[rev-vdW-DF2//r2SCAN+rVV10] amorphous SiO2 surface bearing 4.1 OH groups per nm², reaction O-[C4H12NSi]* + HfCp(NMe2)3 → O-Hf(C5H5)(NMe2)2* + [C4H12NSi]NMe2 (HfCp(NMe2)3 = (cyclopentadienyl)tris(dimethylamido)hafnium) at a full inhibitor layer of bis(dimethylamino)dimethylsilane (bound by SiMe2(NMe2)2 + H* → SiC4H12N* + C2H7N; 2.1 per nm²), lateral cell area: 1.45 nm² (remark: not checked against measurements; one patch of a glass that a learned potential made; the slab has a lower form): reaction energy from the separated reactants to the adsorbed products = 0.85 eV, ΔE_rxn (separated reactants → separated products) = -0.34 eV
[PBEsol + non-self-consistent spin-orbit coupling on rescaled r2SCAN geometries] Au (gold) [Fm-3m, No. 225], unsupported nanowire of diameter 0.87 nm with its axis along [100], made, 14-atom repeat unit, axial transport at 300 K (remark: not checked against measurements; partly reconstructed from the ideal cut): ballistic conductance at E − E_F = -0.2 eV = 5.31 G₀, ballistic conductance at E − E_F = -0.1 eV = 7.02 G₀, ballistic conductance at E − E_F = +0.1 eV = 6.36 G₀, ballistic conductance at E − E_F = +0.2 eV = 3.34 G₀
[rev-vdW-DF2//r2SCAN+rVV10] hydroxylated monoclinic HfO2(-111), with 2.3 terminal OH and 2.3 bridging OH per nm², etch step *Hf + *OH + HF(g) + H2O(g) → *Hf-F + H2O(g) + H2O(g) (HF turning OH into H2O, with H2O as the proton's relay), 1.31 nm² cell (remark: not checked against measurements): ΔE_co-ads of the two molecules prior to reaction (negative means binding) = -2.00 eV, ΔE_rxn (separated reactants → separated products) = -0.19 eV, most favorable ΔE_r among the sites examined, with reactants and products both at infinite separation = -0.52 eV, ΔE from separated reactants to adsorbed products, prior to desorption = -2.40 eV
[r²SCAN] a-In–Ga–Zn–O with cation ratio In:Ga:Zn = 4:2:3, O atom (bonded to 3 In and 1 Zn; 2.73 Å from the defect) at an O vacancy holding one H (charge -1; as H on metal; the missing O was bonded to 2 In and 1 Ga; nearest metals In at 1.9 Å, In at 2.1 Å, Ga at 2.9 Å, In at 3.1 Å and Ga at 3.2 Å) (remark: not checked against measurements; a learned potential made the glass; it may ionize in a larger cell; metals trap two of the electrons, and in HSE06 such forms are almost never as stable as charge +1; includes a lasting rearrangement of the glass; without the cell's charged background, about 0.2 eV higher per unit of positive charge; with the core hole its sign may differ): O 1s binding energy shift in the initial-state approximation, relative to the O mean in the pristine film = 0.20 eV, ΔE_B(O 1s, initial state) with respect to the same site in the defect-free cell = -0.04 eV
[LC-ωPBE-D3(BJ)/SMD//B3LYP-D4] the aqueous cleavage of the Si-O bond of Si(OH)3-OSi(OH)3 (a cluster model of SiO2) by F⁻, 2 further explicit waters, etchant at 1 mol/L, associative path (remark: this method missed its lab check): ΔG_RC relative to isolated reactants (T = 25 °C) = -15.9 kJ/mol, Gibbs free energy of the first transition state (Si-F bond formation) relative to the separated reactants at 25 °C = 21.6 kJ/mol, free energy ΔG of the reaction intermediate referenced to infinitely separated reactants (adduct, 25 °C) = 3.0 kJ/mol, Gibbs energy at 25 °C of the second transition state, where the silicon–oxygen bond breaks, referenced to infinitely separated reactants = 48.2 kJ/mol, Gibbs free energy change from the separated reactants to the product complex at 25 °C = 20.4 kJ/mol
[optB88-vdW//r2SCAN+rVV10] clean TiN(100), full inhibitor layer of 3-hexyne (bound by hexyne → C6H9* + ½ H2), supercell area 1.78 nm², surface density 2.8 molecules per nm² (remark: r2SCAN+rVV10 missed its lab check on layers' densities and losses; its electronic state is in doubt): mean reaction energy per molecule = -0.89 eV, ΔE_rxn for re-adsorbing the most weakly bound molecule = -0.59 eV
[GGA-PBEsol] perovskite SrTiO3 with 1 Hf for Ti in 4 formula units, (001) film at +3% biaxial strain, space group P2, pseudocubic axes a ≤ b (remark: the same calculation in r2SCAN+rVV10 missed its lab check; for one orientation of the dopants; the cell is polar, so this may be a frozen ferroelectric's response; its symmetry isn't settled; r2SCAN+rVV10 missed a lab check of how strain shifts anatase's soft mode; omits the quantum motion that keeps real SrTiO3 non-polar): frequency of the a-polarised soft phonon = 70 1/cm, b-axis soft-mode frequency = 70 1/cm, polar soft-mode frequency ω_SM along c = 14 1/cm, soft-mode dielectric strength normalised to the sum over all polar phonons (E ∥ a) = 0.22, relative weight of the soft mode in the phonon part of the permittivity (E ∥ b) = 0.22, proportion of the ionic dielectric response along c arising from the soft phonon = 0.78
[ωB97M-V//ωB97X-D3(BJ)] gas-phase dissociative electron attachment e⁻ + HfH(NMe2)3 → Hf(NMe2)3⁻ + H (remark: not checked against measurements): 0 K thermochemical limit for the reaction = 3.52 eV
[transition-state theory with Eckart tunneling on PW6B95-D3(BJ)//ωB97X-D3(BJ)] the gas-phase reaction WF6 + Si(NH2)4 → W(NHSi(NH2)3)F5 + HF, second reactant: a molecular model of an amino group; surface modeled: silicon nitride (remark: not checked against measurements; another of the model's groups binds in the highest saddle, which may lie too low): log₁₀[k_∞(100 °C)/(cm³ molec⁻¹ s⁻¹)] = -23.3, log₁₀[k_∞(200 °C)/(cm³ molec⁻¹ s⁻¹)] = -21.7, log₁₀[k_∞(300 °C)/(cm³ molec⁻¹ s⁻¹)] = -20.6, log₁₀[k_∞(400 °C)/(cm³ molec⁻¹ s⁻¹)] = -19.8
[transition-state theory on rev-vdW-DF2//r2SCAN+rVV10] amorphous Si3N4 with surface densities of 4.3 NH2 and 4.3 NH per nm², reaction RuO4 → RuO4* (in which the surface's Si-N bond parts) at a full inhibitor layer of 2,2,6,6-tetramethyl-3,5-heptanedione (enol) (bound by Hthd + NH2* → C11H19O2* + NH3; 1.7 per nm²), less one molecule per cell,, 1.16 nm² surface unit cell, gas-phase pressure of 10 Pa (remark: not checked against measurements; from a constrained structure, not a true saddle; its edge-sharing tetrahedra may be unusually reactive; one patch of a glass that a learned potential made; the final products' energy is unknown; the reference layer relaxed to a lower form; the slab has a lower form; with estimated vibrations): common logarithm of the net per-site reaction rate in s⁻¹ at 150 °C, competition from other reactions ignored = -43.8, common logarithm of the net per-site reaction rate in s⁻¹ at 250 °C, competition from other reactions ignored = -35.2, common logarithm of the net per-site reaction rate in s⁻¹ at 350 °C, competition from other reactions ignored = -29.4
[scalar-relativistic r2SCAN] isolated system of one neutral calcium atom and one neutral germanium atom, spin treatment: unrestricted, state: lowest found: number of spin-up minus spin-down electrons with the atoms 0.2 Å apart = 2, number of spin-up minus spin-down electrons with the atoms 0.3 Å apart = 2, number of spin-up minus spin-down electrons with the atoms 0.35 Å apart = 2, number of spin-up minus spin-down electrons with the atoms 0.4 Å apart = 2, number of spin-up minus spin-down electrons with the atoms 0.45 Å apart = 4, number of spin-up minus spin-down electrons with the atoms 0.5 Å apart = 4
[DD-PBE0] one extra H2O molecule (intact or dissociated into two OH groups) in amorphous In-Ga-Zn-O (In:Ga:Zn = 2:1:1), at a site beside a void where it rests at charge 0 as two hydroxyls, with O bonded to Zn at 2.07 Å, In at 2.16 Å, In at 2.55 Å, and O bonded to Zn at 1.99 Å, In at 2.10 Å, Fermi level at the conduction band minimum, against water vapour (remark: a learned potential made the glass; not checked against measurements, and a related check on crystals missed; without dispersion; one site in one model; includes a lasting rearrangement of the glass): E_form, charge state 0 = -1.04 eV
[LC-ωPBE-D3(BJ)/SMD//B3LYP-D4] Si–N bond cleavage in Si(NH2)3-NHSi(CH3)3 (a cluster model of SiCN) by OH⁻ in aqueous solution, 3 additional explicit water molecules, 1 M etchant, associative mechanism (remark: this method missed its lab check): ΔG_RC relative to isolated reactants (T = 25 °C) = 29.8 kJ/mol, Gibbs free energy of the first transition state (Si-O bond formation) relative to the separated reactants at 25 °C = 77.8 kJ/mol, free energy of intermediate 1 (adduct) at 25 °C with respect to the separated reactants = 51.1 kJ/mol, free energy of the hydrogen-transfer transition state TS2 with respect to the isolated reactants at 25 °C = 68.5 kJ/mol, relative free energy at 25 °C of the adduct formed as the second intermediate, with the sum of the isolated reactants set to zero = 51.1 kJ/mol, Gibbs free energy change from the separated reactants to the product complex at 25 °C = -7.2 kJ/mol
[ωB97X-D3(BJ)] gas-phase silyl group transfer between AlCl3 and SiH4 producing Al(SiH3)Cl2 and HCl: reacting Al-Cl bond length in reactant 1 = 2.07 angstrom, Mayer bond order of the reacting Al-Cl bond in the first reactant = 1.27, Al Hirshfeld charge (first reactant) = 0.54 e, R_H–Si (reacting bond in reactant 2) = 1.48 angstrom, Mayer bond index for the H-Si bond that reacts in the second reactant = 0.96
[PBE0-D3(BJ)//ωB97X-D3(BJ)] loss of Br⁻ from CH2BrI on gas-phase electron attachment to leave neutral CH2I (remark: not checked against measurements): 0 K thermochemical limit for the reaction = -0.55 eV
[ωB97M-V//ωB97X-D3(BJ)] homogeneous gas-phase protolytic reaction between NbCl5 and CH3OH producing Nb(CH3O)Cl4 and HCl (remark: this method missed its lab check on transition metals' reaction enthalpies): enthalpy change of the reaction at 298 K = -43.2 kJ/mol, Gibbs free energy change for the reaction at 100 °C and 1 bar = -41.0 kJ/mol, Gibbs free energy change for the reaction at 200 °C and 1 bar = -40.1 kJ/mol, Gibbs free energy change for the reaction at 300 °C and 1 bar = -39.3 kJ/mol, Gibbs free energy change for the reaction at 400 °C and 1 bar = -38.6 kJ/mol